Computed values

| crystal | space group | system | method | remark | calculated energy gap [eV] |
|---|---|---|---|---|---|
| C7 Ge1 | P-43m | - | PBEsol | - | 2.29 |
| Hg2 Pb1 Se1 Te3 Zn1 | Pmm2 | - | SCAN | doubtful: the gap is so narrow that the bands may be crossed or inverted | 0.10 |
| Ca1 Ge2 Se4 Sr1 | P2/m | -1.2% equibiaxial strain in (001) | r²SCAN+rVV10 | - | 1.66 |
| BeCd3SeTe3 | R3m | - | PBEsol | - | 0.56 |
| lithium lanthanum niobium oxide LiLa2NbO6 | R3 | - | TASK | - | 4.54 |
| indium aluminum antimonide InAl4Sb5 | Imm2 | +1.5% equibiaxial strain in (001) | HSE06 | - | 1.54 |
| CsKPdH2 | R3m | - | N12 | - | 2.07 |
| calcium copper manganese germanide CaCuMnGe2 | I-4m2 | - | PBEsol+SOC | - | 0.00 |